r2SCAN+D3(BJ)-ATM predicts that a 2D sheet of trigonal Li2RuBr6 (space group P-31m, #162) (2-layer stack) has a degree of spin polarisation around E_F of -100 % and a maximum atom-resolved spin moment of 1.453 Bohr magnetons. r2SCAN+D3(BJ)-ATM gives a neutral Ga vacancy (site 1 of 6) in a sheet of Ga6Se5S (36-atom cell, from the pure elements) (remark: doubtful: it includes the strain energy of another functional's geometry) a defect formation energy of 3.12 eV. evGW0@PBEsol predicts that monoclinic WMoS3Se (space group Cm, #8) has a calculated E_g^dir of 1.918 eV. DFT-r2SCAN predicts that the (010) surface plane of orthorhombic CaMg2S3 (space group Immm, #71) (13.5 Å thin film) has an EA of 1.71 eV. DFT-HSE06 predicts that a neutral Sc vacancy (site 3 of 5) in MgSc14Hf (space group P4/mmm) (32-atom cell) has a N(E) within ~0.4 eV of E_F of 1.200 states/eV per atom. When ZnSe (F-43m) is measured, the electron affinity is 4.09 eV (300 K). DFT-PBEsol gives the (11-20) surface of ZnSe (space group R3m) (6.0 Å film) an EA of 3.63 eV. LAK predicts that a neutral native O interstitial (O_i) in trigonal CaFeTeO6 (space group P312, #149) (simulation box of 27 atoms) has a calculated widest gap in the density of states around E_F of 0.444 eV and a calculated occupied-unoccupied gap of 0.000 eV. DFT-HSE06 gives the (10-10) surface plane of hexagonal AgIn (space group P6/mmm, #191) (18.1 Å thin film) (remark: doubtful: it includes the strain energy of another functional's geometry) a surface energy γ of 0.50 J/m^2. TASK gives the (100) surface plane of tetragonal Cs2AuH5 (space group I4mm, #107) (15.5 Å thin film) an IP of 3.01 eV. DFT-PBEsol predicts that trigonal Au3In4Sb2 (space group P3m1, #156) has a N(E) within ~0.4 eV of E_F of 0.350 states/eV per atom. DFT-HSE06 gives a thin (0001)-oriented layer of Fe2Co3 (approx. thickness: 10 Å, orientation: {111} (parent cubic basis), substitution: Ru for outermost Fe) (remark: doubtful) a workfunction of 5.51 eV. PET-OMat-S (machine-learned potential) gives the (100) surface plane of tetragonal LaFeSn3 (space group I4mm, #107) (4.7 Å thin film) a surface energy γ of 0.71 J/m^2.